Relaxed structures from a DFT study of one N2 molecule on free-standing monolayer h-BN with a 16-atom hole (four rings, fused as in pyrene) whose 10 rim atoms each carry one H; the relaxed defect's two sides differ

They can include metastable forms, forms that only their symmetry keeps from distorting, and reference structures, such as a clean host or a free molecule. Many lattices were held, and may come from another functional. Learned potentials proposed many of the starting structures, and made any amorphous part.

A sheet (56 B, 10 H and 58 N atoms), relaxed in r2SCAN+rVV10:
124
Lattice="19.9864 0 0 -9.9932 17.3087 0 0 0 14" pbc="T T F"
H 0.631 3.014 6.107
H 18.112 3.015 6.145
H 2.145 1.889 6.167
B 3.153 2.527 6.249
N -1.871 4.021 6.201
N 0.624 4.02 6.17
B -0.623 4.705 6.223
N 4.389 1.808 6.323
N 3.132 3.955 6.278
B 1.875 4.688 6.258
B 16.866 4.69 6.314
N -0.623 6.147 6.32
N 1.88 6.131 6.344
H -6.661 17.126 6.313
B 4.388 0.375 6.362
N 6.879 1.804 6.439
H 16.622 1.938 6.388
B 5.641 2.532 6.388
B 15.587 2.538 6.42
N 5.63 3.969 6.401
N 15.609 3.962 6.375
B 4.379 4.688 6.367
B 14.362 4.689 6.436
N -3.124 6.133 6.377
N 4.376 6.128 6.423
B -1.873 6.857 6.38
B 0.628 6.856 6.368
B 3.125 6.851 6.419
B 15.616 6.851 6.446
N 0.628 8.296 6.448
B 6.873 0.361 6.466
B 9.37 0.358 6.514
B 11.868 0.356 6.548
N 9.372 1.801 6.495
N 11.867 1.801 6.518
N 14.367 1.806 6.506
B 8.128 2.524 6.469
B 10.621 2.522 6.503
B 13.113 2.523 6.498
N 8.124 3.966 6.477
N 10.62 3.964 6.501
N 13.116 3.965 6.474
B 6.878 4.69 6.459
B 9.373 4.686 6.505
B 11.867 4.686 6.498
N 6.874 6.129 6.499
N 9.371 6.127 6.536
N 11.868 6.127 6.52
N 14.365 6.129 6.458
B 5.623 6.85 6.494
B 8.122 6.848 6.547
B 13.118 6.848 6.514
N -4.372 8.293 6.5
N -1.874 8.297 6.45
N 3.126 8.291 6.493
B -3.122 9.015 6.5
B -0.623 9.015 6.476
B 1.876 9.014 6.501
N -3.123 10.456 6.548
N -0.624 10.457 6.53
B -1.873 11.177 6.549
N -3.119 14.785 6.547
B -4.372 15.504 6.533
B -1.873 15.504 6.536
N -1.874 16.948 6.507
N 0.625 16.946 6.545
N -4.379 16.956 6.456
B 14.369 0.355 6.593
B 10.62 6.846 6.554
N 5.623 8.29 6.558
N 8.121 8.288 6.604
N 10.619 8.287 6.606
N 13.118 8.289 6.562
B 4.373 9.012 6.558
B 6.871 9.011 6.615
B 9.369 9.004 6.639
B 11.87 9.004 6.614
B 14.367 9.012 6.556
N -5.622 10.454 6.603
N 1.875 10.455 6.56
N 4.374 10.453 6.62
B -4.37 11.176 6.589
B 0.625 11.176 6.559
B 3.123 11.174 6.609
N -4.371 12.615 6.607
N -1.874 12.619 6.567
N 0.624 12.618 6.585
N 3.121 12.614 6.642
B -5.619 13.34 6.641
B -3.123 13.341 6.575
B -0.625 13.34 6.571
B 1.873 13.338 6.612
N -5.576 14.757 6.602
N -0.625 14.783 6.561
N 1.87 14.781 6.606
H -6.448 15.261 6.607
B 0.624 15.502 6.57
B 3.119 15.501 6.629
N 3.121 16.946 6.589
H 16.449 0.11 6.701
N 9.369 10.445 6.705
N 11.87 10.445 6.672
N 6.873 10.452 6.679
B 5.622 11.175 6.677
B 8.122 11.17 6.728
B 10.62 11.153 6.725
B 13.116 11.171 6.661
N -6.881 12.618 6.701
N 5.622 12.614 6.722
B 4.369 13.336 6.687
N 4.359 14.774 6.686
B 5.61 15.497 6.726
N 5.582 16.919 6.687
N 8.133 12.616 6.792
N 10.621 12.599 6.795
B 6.871 13.342 6.775
B 9.379 13.312 6.836
B 11.862 13.315 6.785
H -8.171 14.509 6.845
N 6.827 14.761 6.793
H 7.699 15.265 6.817
H 9.428 14.505 6.902
N 19.088 0.293 7.37
N 0.048 0.49 7.893

A sheet (56 B, 10 H and 58 N atoms), relaxed in r2SCAN+rVV10:
124
Lattice="19.9864 0 0 -9.9932 17.3087 0 0 0 14" pbc="T T F"
N 19.687 0.283 6.077
N 19.028 0.149 6.947
H 2.142 1.887 7.197
B 3.151 2.526 7.249
H 0.628 3.007 7.179
N 0.621 4.014 7.209
B 4.388 0.375 7.313
N 4.389 1.808 7.297
H 18.112 3.007 7.263
N -1.872 4.015 7.275
N 3.131 3.954 7.27
B -0.625 4.7 7.258
B 1.873 4.685 7.258
B 4.378 4.687 7.338
N -0.624 6.144 7.307
N 1.878 6.13 7.309
B 0.626 6.855 7.327
H -6.662 17.128 7.266
B 6.874 0.361 7.411
N 6.879 1.804 7.4
B 5.641 2.532 7.355
B 8.127 2.524 7.447
N 5.629 3.969 7.37
B 6.877 4.69 7.429
B 16.866 4.686 7.374
N -3.126 6.131 7.39
N 4.376 6.127 7.379
B 5.623 6.849 7.447
B 15.615 6.849 7.447
B -1.874 6.855 7.361
B 3.124 6.85 7.368
N -1.875 8.296 7.397
N 0.627 8.296 7.378
N 3.125 8.292 7.424
B -3.123 9.014 7.44
B -0.624 9.015 7.402
B 1.875 9.014 7.424
N -0.625 10.457 7.44
B -4.372 15.503 7.435
N -4.378 16.956 7.384
B 9.37 0.358 7.491
N 9.372 1.801 7.487
H 16.622 1.938 7.543
B 10.619 2.521 7.522
B 15.587 2.537 7.54
N 8.123 3.966 7.457
N 10.619 3.964 7.518
N 13.115 3.964 7.531
N 15.609 3.96 7.461
B 9.371 4.685 7.498
B 11.866 4.685 7.527
B 14.361 4.688 7.493
N 6.873 6.129 7.463
N 9.37 6.127 7.521
N 11.867 6.126 7.53
N 14.364 6.128 7.483
B 8.121 6.848 7.515
B 10.619 6.846 7.542
B 13.117 6.847 7.517
N -4.373 8.292 7.463
N 5.622 8.29 7.502
N 13.117 8.288 7.534
B 4.372 9.012 7.493
B 14.365 9.012 7.509
N -5.624 10.454 7.525
N -3.124 10.456 7.461
N 1.874 10.455 7.477
B -4.372 11.175 7.497
B -1.874 11.177 7.457
B 0.624 11.176 7.473
B 3.122 11.174 7.541
N -4.373 12.614 7.498
N -1.875 12.619 7.47
N 0.623 12.618 7.506
B -5.621 13.34 7.525
B -3.125 13.34 7.473
B -0.626 13.339 7.489
N -5.577 14.756 7.479
N -3.12 14.784 7.452
N -0.626 14.782 7.494
H -6.449 15.26 7.483
B -1.873 15.503 7.464
B 0.623 15.502 7.537
N -1.874 16.948 7.454
N 0.623 16.945 7.536
B 11.866 0.356 7.578
N 11.866 1.801 7.562
N 14.365 1.806 7.613
B 13.111 2.523 7.568
N 8.119 8.288 7.562
N 10.618 8.287 7.573
B 6.87 9.011 7.566
B 9.368 9.004 7.596
B 11.869 9.004 7.573
N 11.868 10.446 7.605
N 4.373 10.453 7.554
N 6.872 10.452 7.632
B 5.62 11.175 7.629
B 13.114 11.172 7.576
N -6.883 12.619 7.591
N 3.119 12.614 7.592
B 1.871 13.337 7.561
N 1.868 14.78 7.583
B 3.116 15.499 7.648
N 3.118 16.945 7.641
B 14.365 0.354 7.691
N 9.368 10.445 7.651
B 8.12 11.17 7.683
B 10.618 11.154 7.657
N 5.62 12.612 7.698
N 10.619 12.601 7.711
B 4.367 13.334 7.671
B 11.86 13.317 7.675
H -8.173 14.512 7.716
N 4.356 14.772 7.711
N 8.131 12.616 7.759
B 6.868 13.34 7.779
B 9.378 13.313 7.774
H 9.426 14.506 7.832
B 5.604 15.493 7.802
N 5.574 16.917 7.812
H 16.441 0.109 7.858
N 6.821 14.757 7.862
H 7.693 15.259 7.923
